Simulation summary

1. orthorhombic RhSi in Pnma, Si_i center: RPBE + transition-state theory with r2SCAN vibrations (remark: the same calculation in r2SCAN missed its lab check on diffusion in compounds; a lower path may exist) log10 of the defect diffusion coefficient along the a axis in cm²/s at 300 °C -13.6
2. clean Ru(0001) surface versus an a-SiO2 surface with 4.1 OH groups per nm², initial uptake of triethylaluminium with no inhibitor, p_precursor = 10 Pa: transition-state theory on r2SCAN+rVV10 (no better than guessing on published processes) (remark: this method missed its lab check on sticking probabilities; first steps on ideal surfaces, not a film's selectivity; one patch of a glass that a learned potential made; the slab has a lower form; this approach missed its lab check on selectivity; uptake on Ru(0001) may be too high) decadic logarithm of the uptake rate ratio r(Ru(0001))/r(SiO2) at 150 °C 0.0, decadic logarithm of the uptake rate ratio r(Ru(0001))/r(SiO2) at 250 °C 0.0, decadic logarithm of the uptake rate ratio r(Ru(0001))/r(SiO2) at 350 °C 0.0
3. 4H-SiC, W_C center, 4H polytype, C(h) site, neutral, W relaxed off-site into an interstitial-vacancy-like configuration: DFT (r2SCAN) smallest eigenvalue of the on-site force-constant matrix of W 21.7 eV/Å², on-site IFC of W (intermediate axis) 35.6 eV/Å², on-site IFC of W (stiffest axis) 42.0 eV/Å²
4. zinc blende Zn0.67Mg0.33O with Sn on 2.08% of the cation sites and compensating vacancies on 2.08% of the cation sites, stress-free, one quasi-random Zn30Mg16SnO48 cell: r2SCAN+rVV10 ECN of Zn 4.0, average bond length of Zn 1.970 Å, ECN of Mg 4.0, average bond length of Mg 1.956 Å, ECN of Sn 4.0, average bond length of Sn 1.965 Å